Task: estimate the SevenNet-0 (machine-learned potential) result for a neutral vacancy on the Cd sublattice in CdHgSSe (space group P3m1) (36 atoms per supercell, pure elements as reference).
Answer: formation energy E_f 2.42 eV

Q: What does DFT-r2SCAN give for the (101) surface of delta′-Ti2N (space group I41/amd) (11.2 Å film)?
A: The WF is 2.80 eV.

Q: What does DFT-PBEsol give for Zn₄S₃Se (space group Pmm2)?
A: The effective mass of electrons is 0.15 m_0.

Task: estimate the MACE-MPA-0 (machine-learned potential) result for AlCu (space group C2/m).
Answer: V/N 13.5 Å^3/atom